Simulation summary

1. Ag3As4LiSr4 in No. 121: SOGGA formation energy -0.78 eV per atom
2. Ge4Mo3Si2 in No. 21: HSE (remark: doubtful: it includes the strain energy of another functional's geometry) formation energy -0.23 eV per atom